Computed values

## amorphous 3:1:2 indium-gallium-zinc oxide, O atom (bonded to 1 In, 1 Ga and 1 Zn; 2.85 Å from the defect) at an O vacancy holding one H (charge -1; as H on metal; the missing O was bonded to 2 In and 1 Ga; nearest metals Ga at 1.8 Å, In at 2.2 Å, In at 2.4 Å, Ga at 3.4 Å and Zn at 3.5 Å)
r2SCAN results
remark: such values missed their lab check; a learned potential made the glass; it may ionize in a larger cell; metals trap two of the electrons, and in HSE06 such forms are almost never as stable as charge +1
¹⁷O NMR quadrupolar coupling parameter C_Q: 5.20 MHz
η (EFG): 0.25

## TaNi₂TeSe (#62), r2SCAN structure, axes b < a < c
HSE06 results
remark: without dispersion, so weakly bound layers or chains may lie too far apart
ρ₀λ product along a (constant mean free path approximation): 13.6 ×10⁻¹⁶ Ω m²
resistivity–mean free path product for transport along b, constant-λ approximation: 15.3 ×10⁻¹⁶ Ω m²
resistivity–mean free path product for transport along c, constant-λ approximation: 1120 ×10⁻¹⁶ Ω m²
ρλ (constant λ, from direction-averaged σ): 21.4 ×10⁻¹⁶ Ω m²

## hydroxylated MgO(111), with 13.1 bridging OH per nm², band of the Hf-O stretch of O bonded to Hf and three Mg (mixed with the skeletal bend at Mg bonded to six O; bend of OH bonded to three Mg; one mode per cell) at the reacting site after the step O-H* + HfCl4 → O-HfCl3* + HCl, 0.9 nm² cell
rev-vdW-DF2 results
remark: the product may have lower forms
mean length of the bonds involved in the stretch: 1.938 angstrom

## a-HfO₂ with 6.7 OH/nm², reaction O-HfCl3* + H2O → O-HfCl2(OH)* + HCl (co-reactant's ligand exchange; following O-H* + HfCl4 → O-HfCl3* + HCl; the grafted Hf is bonded to one O and one OH of the surface), 1.19 nm² cell
ωB97M-V//r²SCAN+rVV10 results
remark: not checked against measurements; one patch of a glass that a learned potential made
adsorption energy before reaction (negative if bound): -0.94 eV
reaction energy with both reactants and products at infinite separation: 0.40 eV
energy change from the separated reactants to the separated products, at the energetically preferred site found: -0.02 eV
product-complex energy relative to the separated reactants (products adsorbed, not yet desorbed): 0.03 eV
product desorption energy: 0.37 eV

## dissociative electron attachment to gas-phase Pb(OH)₃ forming OH⁻ and Pb(OH)₂
ωB97M-V//ωB97X-D3(BJ) results
remark: not checked against measurements
thermochemical threshold at 0 K: -0.82 eV

## a-Si₃N₄ with 4.3 NH₂/nm² and 4.3 NH/nm², reaction N-H* + SiCl4 → N-SiCl3* + HCl, 1.16 nm² cell, gas at 10 Pa
transition-state theory on optB88-vdW//r²SCAN+rVV10 results
remark: not checked against measurements; its edge-sharing tetrahedra may be unusually reactive; one patch of a glass that a learned potential made; the adsorbed by-product has given its proton to another atom; the slab has a lower form
Ea for desorption of the gaseous product (Arrhenius, 250 °C): 1.15 eV
log10[k_des(product) (s⁻¹)] at 250 °C: 5.1

## the reaction MoCl4* + SiH3* → MoCl3* + SiH3Cl* on Mo(110)
rev-vdW-DF2 results
remark: this method puts whole depositions too far uphill
reaction energy for separately adsorbed reactants and products: 1.22 eV

## Al–Cl pair (neutral atoms, isolated), lowest electronic state found, head-on collision, by centre-of-mass energy
scalar-relativistic LDA results
remark: not checked against measurements
minimum internuclear distance at a collision energy of 1 eV: 1.520 angstrom
minimum internuclear distance at a collision energy of 3 eV: 1.471 angstrom
minimum internuclear distance at a collision energy of 10 eV: 1.350 angstrom
minimum internuclear distance at a collision energy of 30 eV: 1.163 angstrom
minimum internuclear distance at a collision energy of 100 eV: 0.870 angstrom
minimum internuclear distance at a collision energy of 300 eV: 0.620 angstrom

## TiSi2-type TiGe₂, (110) top surface, current along [1-10], single crystal with fully diffuse surfaces, with a the shortest axis and c the longest
r²SCAN + a Boltzmann size-effect model results
remark: not checked against measurements; its bulk resistivity comes from a calculation that missed its lab check
film resistivity ρ at t = 5 nm, T = 295 K: 28.6 μΩ-cm
film resistivity ρ at t = 10 nm, T = 295 K: 21.6 μΩ-cm
film resistivity ρ at t = 20 nm, T = 295 K: 17.9 μΩ-cm

## antipolar orthorhombic (Pbca) ZrO2 with Mg on 6.25% of the cation sites and compensating vacancies on 3.12% of the O sites, stress-free, one quasi-random Zr30Mg2O62 cell
r²SCAN+rVV10 results
mean qB(Mg): 1.77 e
mean qB(Zr): 2.68 e
mean qB(O): -1.35 e

## lanthanum interstitial in hydrogenated SiCN glass, 39 at.% hydrogen, charge +1, mean over cells' lowest sites
r2SCAN results
remark: the glass is a bond-switching model
Bader charge of La: 1.99 e
spin moment of the whole cell (N↑ − N↓): 0 μ_B

## W (110), bare, MoO2Cl2 adsorbed, 1.13 nm² cell
transition-state theory on r²SCAN+rVV10 results
remark: the adsorbed molecule has a nearly broken bond
Arrhenius E_des for intact molecular desorption at 250 °C: 5.07 eV
base-10 logarithm of the Arrhenius A factor for non-dissociative desorption in s⁻¹ at 250 °C: 18.1
decadic logarithm of the molecular desorption rate constant in s⁻¹ at 150 °C: -42.4
decadic logarithm of the molecular desorption rate constant in s⁻¹ at 250 °C: -30.8
decadic logarithm of the molecular desorption rate constant in s⁻¹ at 350 °C: -23.0
decadic logarithm of the molecular desorption rate constant in s⁻¹ at 450 °C: -17.4

## HfMoGe (#62), r2SCAN structure, axes b < a < c
r²SCAN with spin–orbit coupling + Boltzmann transport with a constant mean free path results
remark: not checked against measurements
orbital magnetoresistance with the field perpendicular to the current (three-axis average, field × mean free path = 100 T nm): 3.1 %
orbital magnetoresistance with the field perpendicular to the current (three-axis average, field × mean free path = 1000 T nm): 75 %
longitudinal orbital MR (three-axis average, field × mean free path = 100 T nm): 0.83 %
longitudinal orbital MR (three-axis average, field × mean free path = 1000 T nm): 16 %

## AlN, C_N defect, charge -1
r2SCAN results
remark: such values missed their lab check, which had only other elements
average initial-state Al 2p core-level shift (CLS, binding-energy scale) from pristine bulk for 3 atoms in the shell 1.9 Å from the defect center, lower in value of the shell's 2 environments: -1.17 eV
initial-state ΔEB(Al 2p) w.r.t. perfect crystal (one atom at r = 1.9 Å from defect center, higher-valued of 2 site types at this r): -1.06 eV
Al 2p XPS binding energy shift from the pristine host (initial-state approximation, one atom 3.0 Å away from the defect center): -0.38 eV

## amorphous Ga-Zn oxide (Ga:Zn = 2:1), O atom (bonded to 1 Ga and 2 Zn; 2.65 Å from the defect) at interstitial H (charge -1; as H on metal; nearest metals Ga at 1.6 Å, Ga at 2.1 Å, Ga at 2.9 Å, Zn at 3.1 Å and Zn at 3.2 Å)
HSE06 on r²SCAN geometries results
remark: such values missed their lab check; a learned potential made the glass; usually not the lowest form at this charge; includes a lasting rearrangement of the glass; the sign means little, as η is near 1
¹⁷O NMR quadrupolar coupling parameter C_Q: 4.63 MHz

## the aqueous cleavage of the Si-O bond of Si(OH)F2-OSiH3 (a cluster model of SiO2) by H2PO4⁻, 3 further explicit waters, etchant at 1 mol/L, associative path
ωB97M-V/SMD//B3LYP-D4 results
remark: this method missed its lab check
ΔG‡(25 °C, largest rise from reactants or any earlier minimum): 37.8 kJ/mol
log10 of the Eyring rate constant per bond (s⁻¹) at 25 °C and 1 M etchant: 6.2
log10 of the bimolecular Eyring rate constant per bond (L mol⁻¹ s⁻¹, 25 °C, dilute limit): 6.5

## the gas-phase dissociative ionization e⁻ + CF2ClCF2Cl → CF2Cl⁺ + CF2Cl + 2 e⁻, parent molecule: 1,2-dichlorotetrafluoroethane
CCSD(T)//ωB97X-D3(BJ) results
thermochemical threshold at 0 K: 12.35 eV

## O2 on Se's site in free-standing monolayer 1T-HfSe2
rev-vdW-DF2 results
remark: the same atoms are lower as another defect; an unsure charge correction; such values missed their lab check
charge-state transition level (2+/0) referenced to the VBM: -0.64 eV
charge-state transition level (2+/0) under the CBM: 1.21 eV
charge-state transition energy E(+2/0) on the absolute vacuum scale: -6.33 eV

## Bi adsorbed on free-standing single-layer GaS
r²SCAN+rVV10 with spin–orbit coupling results
remark: its spin or shape changed in this method; such values missed their lab check
charge-state transition level (0/-) referenced to the VBM: 3.21 eV
charge-state transition level (0/-) under the CBM: -0.41 eV
charge-state transition energy E(0/-1) on the absolute vacuum scale: -3.28 eV

## a-Al₂O₃ (7.2 F/nm²), Si atom (bonded to N and 3 C) of intact adsorbed SiMe3(NMe2), coverage 0.90 per nm²
r²SCAN ΔSCF on r²SCAN+rVV10 geometries results
remark: not checked against measurements; one small patch, and a learned potential made the glass; the surface is metastable, as it has a lower form; a bond of the surface opens
Si 2p3/2 CLS (reference: Si bonded to N and 3 C in SiMe3(NMe2) vapor): 1.49 eV
initial-state part of the Si 2p3/2 shift (relative to Si bonded to N and 3 C in gaseous SiMe3(NMe2)): 2.24 eV
final-state (screening) part of the Si 2p3/2 shift (relative to Si bonded to N and 3 C in gaseous SiMe3(NMe2)): -0.75 eV

## 4H-SiC (P63mc), interstitial Rh, net spin 1 μB at charge 0 and 0 μB at charge -1
HISS results
remark: such values missed their lab check
Eem for electron capture at q = 0 (vertical, if radiative): 0.98 eV
vertical photoionisation energy for electron release from charge state -1: 2.49 eV
vertical luminescence energy for valence-band hole capture, initial defect charge -1: 1.19 eV
Franck-Condon photoionization energy for hole release from charge 0: 2.70 eV

## interstitial F in a stack of monoclinic ZrO2(010) between TiN(001) electrodes with 5.5 more O per nm², 2.1 Å from the electrode's outer plane at interface 1, 9.2×10¹³ per cm²
PBEsol results
remark: one site in one model; includes a wider rearrangement of the stack; only its sign was checked against measurements
electron Schottky barrier shift (positive if the effective work function rises): 0.03 eV

## amorphous InGaZnO4 (cooled at 270 K/ps), O atom (bonded to 2 In, 1 Ga and 1 Zn; 3.71 Å from the defect) at interstitial H (charge +1; as a hydroxyl; nearest metals Zn at 2.6 Å, In at 2.6 Å, In at 2.7 Å, Ga at 3.4 Å and Ga at 3.4 Å)
HSE06 on r²SCAN geometries results
remark: such values missed their lab check; a learned potential made the glass
¹⁷O NMR quadrupolar coupling parameter C_Q: 3.51 MHz

## B20 RhSi, (111) top surface, current along [10-1], single crystal with fully diffuse surfaces
r²SCAN + a Boltzmann size-effect model results
remark: not checked against measurements; its bulk resistivity comes from a calculation that missed its lab check; leaves out conduction by topological surface states
film resistivity ρ at t = 5 nm, T = 295 K: 147 μΩ-cm
film resistivity ρ at t = 10 nm, T = 295 K: 107 μΩ-cm
film resistivity ρ at t = 20 nm, T = 295 K: 85.7 μΩ-cm

## Si₂N₂O (#36), Vac_Si defect, charge -3, spin 1/2, about C1 symmetry, nucleus: N with 3 Si at 1.69 to 1.75 Å, 2.79 Å from the atom with the most spin
HSE06 results
l = 1 component of the spin population in the atom's PAW sphere: 0.019 electrons

## gas-phase reaction Zn(NMe2)(OH) → Zn(OH) + NMe2
a collision-limit estimate on PBE0-D3(BJ) results
remark: not checked against measurements
upper bound on log10(k∞/s⁻¹) at 200 °C: -10.7
upper bound on log10(k∞/s⁻¹) at 300 °C: -5.6
upper bound on log10(k∞/s⁻¹) at 400 °C: -2.1

## gaseous Mg(CF3)Cl, name: chloro(trifluoromethyl)magnesium
ωB97M-V//ωB97X-D3(BJ) results
F 2p character of the orbital vacated on vertical ionization: 38 %
C 2p character of the orbital vacated on vertical ionization: 25 %
C 2s character of the orbital vacated on vertical ionization: 15 %
Cl 3p character of the orbital vacated on vertical ionization: 11 %
Mg 3s character of the orbital vacated on vertical ionization: 5 %
fraction of the orbital vacated by vertical ionization not spanned by the occupied free-atom shells: 6 %

## rhombohedral AlF₃, Ruᵢ defect
DD-RSH-CAM results
remark: a lower state may be missing; a further charge may be stable; this method missed its lab check
lower limit of the stable charge states: -4 e

## zinc blende BAs, W_B defect, charge -1, W relaxed off the site, like an interstitial beside a vacancy
HSE06 results
remark: rough, as its electronic state depends on the k-points; rough, as it relaxed to another structure than r2SCAN's; that move may be an artifact of one k-point
minimum principal value of the onsite force-constant tensor Φii of the tungsten atom: 26.5 eV/Å²
intermediate principal on-site spring constant k_mid of tungsten: 28.5 eV/Å²
on-site force constant of W along the stiffest direction: 43.0 eV/Å²

## TaC (#225), Al dissolved, rich limits set by the pure elements or spontaneous vacancies, ignoring other compounds
r2SCAN results
remark: not checked against measurements
activation energy for interstitial diffusion at equilibrium under Ta-rich conditions, referenced to the most stable site: 9.91 eV
activation energy for interstitial diffusion at equilibrium under C-rich conditions, referenced to the most stable site: 10.54 eV

## a-SiO₂ (4.1 OH/nm²), reaction O-H* + MoCl5 → O-MoCl4* + HCl at a full inhibitor layer of 1,2,4-triazole (bound by triazole + OH* → C2H2N3* + H2O; 3.4 per nm²), 1.45 nm² cell
HSE06-D3(BJ)//r²SCAN+rVV10 results
remark: not checked against measurements; one patch of a glass that a learned potential made; the slab has a lower form
TS energy relative to separated reactants: 2.25 eV
Ea from the adsorbed state: 3.78 eV
change in transition-state energy due to the inhibitor (inhibited − uninhibited, most favorable site on each): 2.76 eV
adsorbed-product state energy with respect to the isolated reactants: 0.38 eV
reaction energy to the fully separated products, referenced to the separated reactants: 0.83 eV

## gas-phase dissociation BMe2(NSi2H6) → BMe(NSi2H6) + CH3
ωB97M-V//ωB97X-D3(BJ) results
remark: not checked against measurements
bond strength (BDE, 0 K): 4.42 eV